First-principles data

Compound	Space group	System	Method	Result
orthorhombic BaCaMgTe3	Cmcm	-	GGA-PBEsol	frequency of the lowest Γ-point optical mode (negative values denote imaginary frequencies) 24.68 cm⁻¹; mean high-frequency relative permittivity 6.883; polarization-averaged long-wavelength refractive index 2.623
rhombohedral InAl4SbAs4	R3m	(11-20) biaxial strain, ε = +1%	HSE	frequency of the lowest Γ-point optical mode (negative values denote imaginary frequencies) 40.63 cm⁻¹